According to RPBE//rev-vdW-DF2, SiO* on Mo(321) (remark: the same calculation in rev-vdW-DF2 missed its lab check on binding energies) has a free energy of adsorption with harmonic vibrational contributions at 200 °C and 10 Pa of -2.64 eV, a free energy of adsorption with harmonic vibrational contributions at 300 °C and 10 Pa of -2.39 eV and a free energy of adsorption with harmonic vibrational contributions at 400 °C and 10 Pa of -2.14 eV.